ScIrSi3 in I4mm, (100) surface, 6.1 Å film | PBEsol | mean distance to the nearest neighbour: 2.417 Å | distance between the film's outermost nuclei: 4.335 Å | shortest distance between two atoms: 2.250 Å
ZrTiSi2 in Pmc21, (010) face, 15.5-Å-thick slab | PBE | mean distance to the nearest neighbour: 2.532 Å | distance between the film's outermost nuclei: 14.49 Å | shortest distance between two atoms: 2.388 Å
TiNbO4, thin (100)-oriented layer, approximately 13 Å in thickness, {110}-oriented in the parent tetragonal frame, sulfur in place of the outermost oxygen | PBEsol | mean distance to the nearest neighbour: 1.971 Å | height between the outermost atoms: 14.07 Å | distance from a replaced site to the nearest atom of the rest of the film: 2.283 Å
TiW in Cmmm, (100) surface, 9.4 Å film | PBEsol | mean distance to the nearest neighbour: 2.649 Å | distance between the film's outermost nuclei: 7.745 Å | shortest distance between two atoms: 2.584 Å